Simulation summary

Formula & Symmetry & Method & Remark & Result \\
\hline
Ca-Ag-Ga compound Ca$_5$AgGa$_2$ & I4/mcm, no. 140 & DFT-r2SCAN & - & ε″ (interband, 3 eV) 2.8; ε″ (interband, 5 eV) 4.9 \\
TbAl3(BO3)4 & R32 & DFT-r2SCAN & 4f levels left out & pressure derivative of the band gap 12.8 meV/GPa; computed band-gap deformation potential dE_g/d ln V -2.51 eV; computed a$_V$ (lowest direct gap) -2.37 eV; inverse volume compressibility 197 GPa \\
LaBiOSe2 & P4/nmm & r²SCAN shifted to the HSE06 gap+SOC & - & refractive index perpendicular to the c axis at 589 nm 2.56; c-axis refractive index at 589 nm 3.30 \\
Li3US4 & P2/c & DFT-r2SCAN & - & average electron effective mass 36.00 m_0 \\
Mg-Ga-Al compound Mg$_8$Ga$_2$Al & Immm, no. 71 & DFT-r2SCAN & - & average QTAIM atomic volume of Mg 8.6 Å3; average QTAIM atomic volume of Ga 49.3 Å3; average QTAIM atomic volume of Al 58.6 Å3 \\
Ce$_2$CdN$_2$Se$_2$ & P4$_2$/nmc, no. 137 & DFT-r2SCAN & - & E$_f$ -1.56 eV atom⁻¹ \\
Ti-Ni-Rh-Zn compound TiNiRh$_4$Zn$_2$ & P4/mmm, no. 123 & DFT-r2SCAN & - & μ_Ti -0.16 μB; μ_Ni 1.18 μB; μ_Rh 0.37 μB \\
Y-Ru-Ir-In compound Y$_2$RuIrIn & Imm2, no. 44 & DFT-r2SCAN & - & Drude plasma frequency 3.24 eV; root-mean-square Fermi velocity 4.13 ×10⁵ m/s; ρ$_0$ × λ 20.9 ×10⁻¹⁶ Ω m²; lowest plasma frequency ω$_p$ 3.16 eV; largest intraband plasma frequency 3.30 eV; ρ × λ (best axis) 19.7 ×10⁻¹⁶ Ω m² \\